Calculated properties

1. KTiF5 (P4/m): r2SCAN density 2.62 g/cm³, energy above competing phases 27 meV/atom, cohesive energy 4.98 eV/atom
2. Li3TlCl6 (C2/m): r2SCAN density 3.31 g/cm³, energy above competing phases 21 meV/atom, cohesive energy 3.03 eV/atom
3. As2NdPd2 (I4/mmm, #139): r2SCAN+rVV10 density 8.93 g/cm³, energy above competing phases 34 meV/atom, states at Fermi level 0.28 per eV per atom
4. IrLi3Pd2 (P-6m2, #187): r2SCAN density 8.71 g/cm³, states at Fermi level 0.45 per eV per atom
5. ICl3 (P-1): r2SCAN+rVV10 density 3.28 g/cm³, energy above competing phases -80 meV/atom, cohesive energy 1.70 eV/atom; vs experiment: density 3117 kg/m³ (288 K)
6. NaMg2Pt2 (I4/mmm): r2SCAN density 7.51 g/cm³, cohesive energy 3.68 eV/atom, states at Fermi level 0.272 per eV per atom
7. TaTe6Zr (P-1, #2): r2SCAN+rVV10 density 7.60 g/cm³, energy above competing phases 23 meV/atom, cohesive energy 4.23 eV/atom, states at Fermi level 0.24 per eV per atom
8. F4Sb (C2, #5): r2SCAN+D4 density 4.07 g/cm³, energy above competing phases 14 meV/atom